gas-phase dissociation Ge(iPr)Cl3 → Ge(iPr)Cl2 + Cl
functional: r2SCAN-D4//ωB97X-D3(BJ)
remark: not checked against measurements
bond cleavage energy at 0 K: 3.93 eV

removal of one fluorine atom from an isolated SnH2F molecule to leave SnH2
functional: PBE0-D3(BJ)//ωB97X-D3(BJ)
remark: not checked against measurements
bond cleavage energy at 0 K: 3.84 eV

removal of one iodine atom from an isolated CrO2I2 molecule to leave CrO2I
functional: B2GP-PLYP-D3(BJ)//ωB97X-D3(BJ)
remark: not checked against measurements; the double hybrid and the other functionals disagree; spin-contaminated
bond cleavage energy at 0 K: 5.37 eV

removal of one fluorine atom from an isolated CH2FCF2 molecule to leave CH2FCF, parent molecule: 1,1,2-trifluoroethyl radical
functional: PBE0-D3(BJ)//ωB97X-D3(BJ)
remark: not checked against measurements
bond cleavage energy at 0 K: 4.79 eV

gas-phase dissociation BMe3 → BMe2 + CH3
functional: B2GP-PLYP-D3(BJ)//ωB97X-D3(BJ)
remark: not checked against measurements
bond cleavage energy at 0 K: 4.32 eV

gas-phase dissociation AsCl2(OEt) → AsCl(OEt) + Cl
functional: ωB97M-V//ωB97X-D3(BJ)
remark: not checked against measurements
bond cleavage energy at 0 K: 3.41 eV

the gas-phase dissociation CH2FCF3 → CF3CHF + H, parent molecule: 1,1,1,2-tetrafluoroethane
functional: PBE0-D3(BJ)//ωB97X-D3(BJ)
remark: not checked against measurements
bond cleavage energy at 0 K: 4.13 eV

gas-phase dissociation GaH(NEtMe) → Ga(NEtMe) + H
functional: r2SCAN-D4//ωB97X-D3(BJ)
remark: not checked against measurements
bond cleavage energy at 0 K: 1.45 eV

gas-phase dissociation GeHEt → GeH + C2H5
functional: PBE0-D3(BJ)//ωB97X-D3(BJ)
remark: not checked against measurements
bond cleavage energy at 0 K: 2.46 eV

gas-phase dissociation Ni(EtCp) → Ni + EtCp
functional: PBE0-D3(BJ)//ωB97X-D3(BJ)
remark: not checked against measurements
bond cleavage energy at 0 K: 2.57 eV

the gas-phase dissociation AlH(NH2)2 → AlH(NH2) + NH2
functional: CCSD(T)//ωB97X-D3(BJ)
remark: not checked against measurements
bond cleavage energy at 0 K: 4.61 eV

gas-phase dissociation SiH2(NMe3) → SiH2 + NMe3
functional: CCSD(T)//ωB97X-D3(BJ)
remark: not checked against measurements
bond cleavage energy at 0 K: 1.42 eV

the gas-phase dissociation CFBr3 → CBr3 + F
functional: r2SCAN-D4//ωB97X-D3(BJ)
remark: not checked against measurements
bond cleavage energy at 0 K: 4.32 eV

the gas-phase dissociation GaBrI → GaI + Br
functional: PBE0-D3(BJ)//ωB97X-D3(BJ)
remark: not checked against measurements
bond cleavage energy at 0 K: 1.77 eV

the gas-phase dissociation HfCl4(CO) → HfCl4 + CO
functional: B2GP-PLYP-D3(BJ)//ωB97X-D3(BJ)
remark: not checked against measurements
bond cleavage energy at 0 K: 0.29 eV

the gas-phase dissociation ZnMe(vinyl) → Zn(vinyl) + CH3
functional: PBE0-D3(BJ)//ωB97X-D3(BJ)
remark: not checked against measurements
bond cleavage energy at 0 K: 3.08 eV

gas-phase dissociation SiH3Ph → SiH3 + Ph
functional: r2SCAN-D4//ωB97X-D3(BJ)
remark: not checked against measurements
bond cleavage energy at 0 K: 3.80 eV

removal of one bromine atom from an isolated CFClBrI molecule to leave CFClI
functional: PBE0-D3(BJ)//ωB97X-D3(BJ)
remark: not checked against measurements
bond cleavage energy at 0 K: 2.40 eV

the gas-phase dissociation SbEt3 → SbEt2 + C2H5
functional: r2SCAN-D4//ωB97X-D3(BJ)
remark: not checked against measurements
bond cleavage energy at 0 K: 2.12 eV

the gas-phase dissociation Mo(NtBu)H → MoH + NtBu
functional: B2GP-PLYP-D3(BJ)//ωB97X-D3(BJ)
remark: not checked against measurements
bond cleavage energy at 0 K: 4.32 eV

homolytic cleavage of the O–H bond in gaseous OH
functional: ωB97M-V//ωB97X-D3(BJ)
remark: not checked against measurements
bond cleavage energy at 0 K: 4.39 eV

the gas-phase dissociation MoOCl(NH2) → MoO(NH2) + Cl
functional: r2SCAN-D4//ωB97X-D3(BJ)
remark: not checked against measurements; a ground state's spin is unsure
bond cleavage energy at 0 K: 4.45 eV

removal of one oxygen atom from an isolated SiO(OH) molecule to leave Si(OH)
functional: B2GP-PLYP-D3(BJ)//ωB97X-D3(BJ)
remark: not checked against measurements
bond cleavage energy at 0 K: 5.69 eV

gas-phase dissociation SiMe2(OSiMe3)2 → (CH3)2SiOSi(CH3)2OSi(CH3)3 + CH3, parent molecule: octamethyltrisiloxane
functional: r2SCAN-D4//ωB97X-D3(BJ)
remark: not checked against measurements
bond cleavage energy at 0 K: 3.67 eV

gas-phase dissociation ScH(NHMe)2 → Sc(NHMe)2 + H
functional: ωB97M-V//ωB97X-D3(BJ)
remark: not checked against measurements
bond cleavage energy at 0 K: 3.24 eV

gas-phase dissociation ScH(vinyl)2 → Sc(vinyl)2 + H
functional: B2GP-PLYP-D3(BJ)//ωB97X-D3(BJ)
remark: not checked against measurements
bond cleavage energy at 0 K: 3.18 eV

gas-phase MgF(OH) fragmentation yielding MgF and OH
functional: B2GP-PLYP-D3(BJ)//ωB97X-D3(BJ)
remark: not checked against measurements
bond cleavage energy at 0 K: 4.59 eV

removal of one oxygen atom from an isolated PbOCl molecule to leave PbCl
functional: B2GP-PLYP-D3(BJ)//ωB97X-D3(BJ)
remark: not checked against measurements
bond cleavage energy at 0 K: 2.57 eV

gas-phase dissociation SnCl2(OtBu) → SnCl2 + OtBu
functional: B2GP-PLYP-D3(BJ)//ωB97X-D3(BJ)
remark: not checked against measurements
bond cleavage energy at 0 K: 1.46 eV

removal of one chlorine atom from an isolated InCl2(NH2) molecule to leave InCl(NH2)
functional: CCSD(T)//ωB97X-D3(BJ)
remark: not checked against measurements
bond cleavage energy at 0 K: 3.85 eV

gas-phase dissociation SiH2=NH → SiH2 + NH, parent molecule: silanimine
functional: PBE0-D3(BJ)//ωB97X-D3(BJ)
remark: not checked against measurements
bond cleavage energy at 0 K: 4.58 eV

gas-phase dissociation Cu(dmap) → Cu + dmap, dmap: 1-dimethylamino-2-propoxo
functional: ωB97M-V//ωB97X-D3(BJ)
remark: not checked against measurements
bond cleavage energy at 0 K: 3.12 eV